Calculated properties

Crystal	Case	Method	Remark	Result
SiH(NMe2)3 adsorbed on bare TiN(100)	molecular adsorption, coverage 0.86 nm⁻²	r2SCAN+rVV10	-	Q_Bader(adsorbate), net 0.09 e; change in work function on adsorption (ΔΦ) -0.32 eV
RuCp2 adsorbed on Ge(100)-(2×1), with one OH and one H on each dimer, and every OH on the same side of the row	molecular adsorption, coverage 0.78 nm⁻²	r2SCAN+rVV10	-	Q_Bader(adsorbate), net 0.05 e; adsorption-induced vacuum level shift -0.30 eV
Pt(MeCp)Me3 adsorbed on bare Mo(110)	coverage 0.89 per nm², intact	r2SCAN+rVV10	partly dissociated, with a bond stretched by over 18%	Q_Bader(adsorbate), net -1.73 e; change in work function on adsorption (ΔΦ) -0.82 eV
Ru(cyclo[C(C(CH3)2)CHCHC(CH3)CHCH])(tmm) adsorbed on Ru(0001)	tmm: trimethylenemethane	rev-vdW-DF2	-	adsorbate net charge from Bader charge analysis -0.80 e; work function change upon adsorption at one adsorbate per 1.59 nm² -1.27 eV; wavenumber of the stiffest harmonic adsorbate mode 3053 cm⁻¹
MeSO3H adsorbed on hydroxylated monoclinic ZrO2(-111), with 4.5 bridging OH per nm²	molecular adsorption, coverage 0.75 nm⁻²	r2SCAN+rVV10	at best metastable, as a reacted form is lower in r2SCAN+rVV10; a bond of the surface opens	Q_Bader(adsorbate), net -0.05 e; adsorption-induced vacuum level shift 0.23 eV
NF3 on clean C54-TiSi2(001)	molecular adsorption, coverage 0.64 nm⁻²	r2SCAN+rVV10	the thin slab distorts; the surface is metastable, as it has a lower form; at best metastable, as a reacted form is lower in r2SCAN+rVV10	Q_Bader(adsorbate), net -0.13 e; change in work function on adsorption (ΔΦ) -0.08 eV
InCl3/Rh(111), clean surface	molecular adsorption, coverage 1.01 nm⁻²	r2SCAN+rVV10	at best metastable, as a reacted form is lower in r2SCAN+rVV10	Q_Bader(adsorbate), net -0.42 e; change in work function on adsorption (ΔΦ) 0.05 eV
F2 on bare TiO2 anatase (101)	molecular adsorption, coverage 0.86 nm⁻²	r2SCAN+rVV10	at best metastable, as a reacted form is lower in r2SCAN+rVV10	Q_Bader(adsorbate), net -0.09 e; adsorption-induced vacuum level shift -0.01 eV
AlFI3 adsorbed on Al/Ir-terminated IrAl(110)	-	rev-vdW-DF2	a bond is so stretched that an adsorbate may be little more than its pieces; some starts fell apart, so it may be short-lived	adsorbate net charge from Bader charge analysis 0.03 e; work function change upon adsorption at one adsorbate per 1.02 nm² -0.22 eV; wavenumber of the stiffest harmonic adsorbate mode 548 cm⁻¹
SiHCl3/NiSi(010), clean surface, Pnma setting (b shortest)	molecular adsorption, coverage 0.89 nm⁻²	r2SCAN+rVV10	the thin slab distorts; the surface is metastable, as it has a lower form; at best metastable, as a reacted form is lower in r2SCAN+rVV10	Q_Bader(adsorbate), net -1.00 e; change in work function on adsorption (ΔΦ) 0.29 eV
SiH4 adsorbed on the clean p(2×2) Si0.5Ge0.5(100) surface with buckled dimers	molecular adsorption, coverage 0.82 nm⁻²	r2SCAN+rVV10	one random arrangement of the alloy	Q_Bader(adsorbate), net -0.02 e; adsorption-induced vacuum level shift -0.36 eV
CH3NCHCH adsorbed on the Co/Si-terminated CoSi(100) surface	-	rev-vdW-DF2	-	adsorbate net charge from Bader charge analysis -0.95 e; work function change upon adsorption at one adsorbate per 1.17 nm² -0.56 eV; wavenumber of the stiffest harmonic adsorbate mode 3001 cm⁻¹
Mo(CO)6 adsorbed on amorphous Si2N2O with 1.7 NH2, 3.4 OH and 3.4 NH per nm²	coverage 0.85 per nm², intact	r2SCAN+rVV10	one small patch, and a learned potential made the glass; the surface is metastable, as it has a lower form	Q_Bader(adsorbate), net -0.03 e; adsorption-induced vacuum level shift 0.09 eV
SiHI on Si-terminated CoSi2(111)	-	rev-vdW-DF2	-	adsorbate net charge from Bader charge analysis 0.09 e; work function change upon adsorption at one adsorbate per 1.12 nm² -0.11 eV; wavenumber of the stiffest harmonic adsorbate mode 2118 cm⁻¹
H2 adsorbed on Si-terminated tetragonal MoSi2(112) precovered with 3.2 CH per nm²	1.24 nm² cell	rev-vdW-DF2	-	adsorbate net charge from Bader charge analysis -0.01 e; ΔΦ_ads 0.00 eV; wavenumber of the stiffest harmonic adsorbate mode 4248 cm⁻¹
atomic Cl adsorbed on GaN(0001), with H on three in four of the top Ga atoms	areal density of adsorbates: 0.95 nm⁻²	r2SCAN+rVV10	a self-trapped state could be lower; the gap nearly closes, so it's sensitive to the cell and method; the slab has an unscreened polarization field; at best metastable, as a reacted form is lower in r2SCAN+rVV10	Q_Bader(adsorbate), net -0.60 e; adsorption-induced vacuum level shift 0.47 eV; absolute Hirshfeld spin moment of the adsorbate 0.02 μ_B
SiI2CH3 on Cu(111)	-	rev-vdW-DF2	some starts fell apart, so it may be short-lived	adsorbate net charge from Bader charge analysis -0.24 e; work function change upon adsorption at one adsorbate per 0.9 nm² -0.48 eV; wavenumber of the stiffest harmonic adsorbate mode 2991 cm⁻¹
Mo/N-terminated β-Mo2N(001) with adsorbed Mo(NH3)F	-	rev-vdW-DF2	-	adsorbate net charge from Bader charge analysis -0.14 e; work function change upon adsorption at one adsorbate per 1.08 nm² -1.05 eV; wavenumber of the stiffest harmonic adsorbate mode 3452 cm⁻¹
Hf(OMe)4 adsorbed on amorphous HfO2 with 6.7 OH per nm²	molecular adsorption, coverage 0.84 nm⁻²	r2SCAN+rVV10	one small patch, and a learned potential made the glass	Q_Bader(adsorbate), net -0.02 e; adsorption-induced vacuum level shift -0.15 eV
SiFN(CH3)2/IrSi(011), Si-terminated, axes b < a < c	-	rev-vdW-DF2	-	adsorbate net charge from Bader charge analysis 0.49 e; work function change upon adsorption at one adsorbate per 1.57 nm² -0.54 eV; wavenumber of the stiffest harmonic adsorbate mode 3031 cm⁻¹
AlMe2(OiPr) adsorbed on fluorinated α-Al2O3(0001), with 15.3 bridging F per nm²	molecular adsorption, coverage 0.73 nm⁻²	r2SCAN+rVV10	-	Q_Bader(adsorbate), net 0.04 e; adsorption-induced vacuum level shift 0.05 eV
WCl on W(110)	-	rev-vdW-DF2	some starts fell apart, so it may be short-lived	adsorbate net charge from Bader charge analysis -0.19 e; work function change upon adsorption at one adsorbate per 1.14 nm² 0.43 eV; wavenumber of the stiffest harmonic adsorbate mode 367 cm⁻¹
AlEt3 adsorbed on α-cristobalite SiO2(101) with 2.4 OSiMe3 and 2.4 OH per nm²	molecular adsorption, coverage 0.61 nm⁻²	r2SCAN+rVV10	distant slab atoms move, so it may depend on the cell's size; one of several forms of this termination	Q_Bader(adsorbate), net 0.05 e; adsorption-induced vacuum level shift 0.43 eV
atomic Ir adsorbed on Ir(111) precovered with 16.5 Si per nm²	1.03 nm² cell	rev-vdW-DF2	the surface itself rearranges; the layer has a lower arrangement that the search missed; the layer is metastable	adsorbate net charge from Bader charge analysis -1.61 e; ΔΦ_ads 0.14 eV; wavenumber of the stiffest harmonic adsorbate mode 144 cm⁻¹